Ge2Si2C (space group Imm2), under 12 GPa by GFN1-xTB (tight binding) → computed energy band gap 0.00 eV
FrLiHgS2 (space group I-4m2), constrained to the FrLiHgSe2 lattice by DFT-PBEsol → threshold energy for strong absorption (10 per micrometer) 2.132 eV, optical reflectance for 589 nm light 24.24 %, index of refraction n for 589 nm light 2.865, extinction coefficient at 589 nm 0.435, index of refraction n for 193 nm light 2.140, extinction coefficient at 193 nm 1.611